PBE+D3 predicts that wurtzite AlAs (P63mc) has a hole mass (harmonic mean over directions) of 0.302 m_e. PET-MAD-S 1.6 (machine-learned potential) gives tetragonal ordered GaSb0.5As0.5 (P-4m2, no. 115) (2/2 superlattice) a bulk modulus of 56 GPa. PBEsol predicts that tetragonal GeO4Ti (I-4m2, no. 119) (1/1 superlattice) has a volume of 11.1 Å³ per atom. PBEsol gives monoclinic Ag-Co-Sn compound Ag2CoSn (Pm, no. 6) a magnetic moment of 0.35 μB per atom. r2SCAN predicts that rhombohedral O6PbRuSnZr (R3m, no. 160) (1/1 superlattice) has a magnetic moment of 0.20 μB per atom. PBE+D3(BJ) predicts that a 2D sheet of SbScSeTe2 has a calculated band gap of 0.85 eV. PBE+D3(BJ) predicts that a sheet of MnBi2Te4 (two layers, parallel, Te over a deeper Te) has a lattice constant a of 4.269 Å, a mean distance to the nearest neighbour of 2.971 Å, a height between the outermost atoms of 24.33 Å and a spacing of the two layers' centres of 13.50 Å. LDA gives MgZnO2 (P-4m2) a formation energy of -2.35 eV per atom.